Co<sub>2</sub>Ni<sub>3</sub>W<sub>2</sub> (space group Cmmm, orthorhombic); BEEF-vdW; net magnetization 0.6 μB/atom
Cd<sub>3</sub>PbTe<sub>4</sub> (space group Pm-3m, cubic); GGA-PBEsol; bulk modulus 53 GPa
VRuPdSi3 (space group Pmm2), on the lattice of VRuCoSi3; r²SCAN; calculated energy gap 0.0 eV
MoNi<sub>4</sub>V (space group Pmmn, orthorhombic); DFT-LDA; formation energy from the elements -0.2 eV per atom
C₁₀H₁₂Cl₂AgN₄O₂ (space group P-1), P = 6 GPa; r²SCAN+D3(BJ)-ATM; average volume per atom 8 Å3/atom
AuSnAs (space group C2); r²SCAN+D3(BJ) (remark: doubtful: it includes the strain energy of another functional's geometry); formation energy from the elements -0.1 eV per atom
Fe<sub>2</sub>PtW (space group I-4m2, tetragonal); EAM (force field); elastic stiffness coefficient c<sub>11</sub> 135.8 GPa; elastic stiffness coefficient c<sub>12</sub> 241.3 GPa; elastic stiffness coefficient c<sub>13</sub> 203.8 GPa; elastic stiffness coefficient c<sub>33</sub> 301.2 GPa; elastic stiffness coefficient c<sub>44</sub> 89.08 GPa
T′-La2CuO4 (space group I4/mmm), +3.6% shear strain between [100] and [001]; DFT-LDA; DOS within ~0.2 eV of E<sub>F</sub> 0.172 states/eV per atom; strain energy 2.943 meV/atom; shear stress component 1.893 GPa
W3Se5Te (space group Cm); GFN1-xTB (tight binding) (remark: doubtful: it relaxed to a cell whose proportions differ from the given one's by over 8%); electron effective mass 0.49 m_0
Lu<sub>2</sub>NbO<sub>8</sub>Ta (space group P2, monoclinic), constrained to the Gd<sub>2</sub>TaNbO<sub>8</sub> lattice; HSE; calculated lowest direct band-gap energy E<sub>dir</sub> 5.381 eV; 50th-percentile optical transition energy 9.780 eV
Cs2N2F (space group C2/m); r²SCAN+rVV10; DOS within ~0.2 eV of E<sub>F</sub> 0.467 states/eV per atom
Hf<sub>2</sub>N<sub>4</sub>NbV (space group P-1, triclinic), ordered, space group P-1, 60% unlike pairs; r²SCAN; average volume per atom 11 Å3/atom